DFT results

monoclinic ordered Zr₀.₅Ti₀.₅N (#5), point defect W_Ti (site 2 of 3), 1 in 8 | BEEF-vdW | D(E) averaged from about 0.4 eV below to about 0.4 eV above E_F: 0.400 states/eV per atom
L10 FeNi, point defect Ge_Ni, 25% Ge | TM | D(E) averaged from about 0.4 eV below to about 0.4 eV above E_F: 0.737 states/eV per atom | spin polarization near the Fermi level: -44.26 % | total magnetization of the cell: 11.92 μB | max. atomic spin moment m_s: 2.571 μB
tetragonal Ru₃NbTaTi (#99), point defect Mn_Ta, 1 in 4 | r²SCAN+rVV10 | D(E) averaged from about 0.4 eV below to about 0.4 eV above E_F: 0.635 states/eV per atom | spin polarization near the Fermi level: 9.24 % | total magnetization of the cell: 5.575 μB | max. atomic spin moment m_s: 4.050 μB
YPt3Ni2 (P6/mmm), Fe substituting for Ni, 1 in 12 | r2SCAN | D(E) averaged from about 0.4 eV below to about 0.4 eV above E_F: 0.790 states/eV per atom | spin polarization near the Fermi level: -1.34 % | total magnetization of the cell: 2.767 μB | max. atomic spin moment m_s: 3.332 μB
CrFe5Ni6 (C2/m), neutral Cr-on-Fe antisite (next to 1 Cr, 3 Fe and 8 Ni), 24-atom cell | PBEsol (remark: doubtful) | D(E) averaged from about 0.4 eV below to about 0.4 eV above E_F: 1.007 states/eV per atom | spin polarization near the Fermi level: -21.42 % | total magnetization of the cell: 24.29 μB | max. atomic spin moment m_s: 2.552 μB
Sc2Pt4AlSi3 (P-4m2) | MS-PBEl | D(E) averaged from about 0.4 eV below to about 0.4 eV above E_F: 0.496 states/eV per atom
Ag6Zn6Sn (C2/m) | SCAN+rVV10 | D(E) averaged from about 0.4 eV below to about 0.4 eV above E_F: 0.252 states/eV per atom
L12 Pt₃Mn | HSE06 | D(E) averaged from about 0.4 eV below to about 0.4 eV above E_F: 0.509 states/eV per atom | max. atomic spin moment m_s: 4.349 μB; vs experiment: ordered moment = 3.6 μB (for Mn)
triclinic La₆As₂P₃S (#2) | PBEsol | D(E) averaged from about 0.4 eV below to about 0.4 eV above E_F: 0.217 states/eV per atom
Ni2Ge (P63/mmc), Ga substituting for Ge, 1 in 12 | HISS | D(E) averaged from about 0.4 eV below to about 0.4 eV above E_F: 0.358 states/eV per atom
monoclinic Pd₃V₂ (#11) | PBEsol | D(E) averaged from about 0.4 eV below to about 0.4 eV above E_F: 1.252 states/eV per atom
trigonal HgGeTe (#156), point defect Ga_Hg, 16.7% Ga | MS-PBEl | D(E) averaged from about 0.4 eV below to about 0.4 eV above E_F: 0.331 states/eV per atom
trigonal NbTa₂Hf₃N₆ (#156), point defect O_N (site 4 of 6), 1 in 24 | r2SCAN | D(E) averaged from about 0.4 eV below to about 0.4 eV above E_F: 0.281 states/eV per atom
monoclinic PdPt₆Ca₃B₂ (#12), point defect v_Pt[0] (12-fold site), 36-atom cell | r²SCAN+SOC | D(E) averaged from about 0.4 eV below to about 0.4 eV above E_F: 0.270 states/eV per atom
MgZr3N (Pmmm), neutral N vacancy, 30-atom cell | HSEsol | D(E) averaged from about 0.4 eV below to about 0.4 eV above E_F: 0.507 states/eV per atom
Ta2Mo2S3Se5 (P3m1), neutral Se vacancy (site 1 of 5), 48-atom cell | optB88-vdW | D(E) averaged from about 0.4 eV below to about 0.4 eV above E_F: 0.435 states/eV per atom